Calculated properties

We ran r2SCAN meta-GGA on Cl3 Sn1 (R-3) (window: 150 450) and found that its strongest Raman line between 150 and 450 cm⁻¹ is 298 cm⁻¹, its scattering efficiency of the strongest Raman line between 150 and 450 cm⁻¹ is 2300.9 10⁻⁹ per cm and steradian, its scattering efficiency of all the Raman lines between 150 and 450 cm⁻¹, longitudinal ones aside is 3654.1 10⁻⁹ per cm and steradian, its share of the strongest Raman line between 150 and 450 cm⁻¹ in the area of all above 50 cm⁻¹, longitudinal ones aside is 54 % and its highest vibration at Γ, without the longitudinal shift is 298 cm⁻¹.